Calculations on an In atom (neighbours O at 2.03, 2.11, 2.17 and 2.23 Å; H at 2.02 Å; nearest metal In at 3.14 Å; 2.02 Å from the defect) at an O vacancy holding one H (charge +1; as H on metal; the missing O was bonded to 3 In; nearest metals In at 2.1 Å, In at 2.1 Å, In at 2.2 Å, Zn at 2.9 Å and Ga at 3.4 Å) in a-InGaZnO₄ obtained at a quenching rate of 3 K ps⁻¹ with LAK on r²SCAN geometries (remark: such values missed their lab check, which had only other elements; a learned potential made the glass) yield a quadrupole coupling C_Q of ¹¹⁵In of 199 MHz and a field-gradient asymmetry η of 0.48.